Calculated properties

Crystal; System; Method; Remark; Relative phase energy E − E(perovskite) [meV per formula unit]
ilmenite phase of RbNbO3; relaxed to zero stress; PBEsol; "not checked against measurements; the perovskite cell is probably only metastable; the ilmenite-type cell's phonons weren't tested"; -102.5